When Cu₃Al₃SeS₅ [#157] is calculated with HSE, the atomic volume is 19 Å3/atom.
We ran r²SCAN on Ba₃MgO [#221] and found that its atomic volume is 35 Å3/atom.
When SrClBr [R-3m] is calculated with GGA-PBEsol, the atomic volume is 30 Å3/atom.
We ran GGA-PBEsol on TiSi₃C₄ [#160] (at 4 GPa) and found that its atomic volume is 11 Å3/atom.